α-cristobalite SiO2(101) with 4.9 single silanols per nm², N atom (in a molecule with no bond to the surface; bonded to 2 C and Si; accepting an H bond from O) of intact adsorbed SiMe2(NMe2)2, coverage 0.61 per nm² by HSE06 ΔSCF on r2SCAN+rVV10 geometries (remark: its lab check passed, but had no case like this) => core-level N 1s binding energy (from the vacuum level of the adsorbate-free surface, calibrated to one measured line) 404.45 eV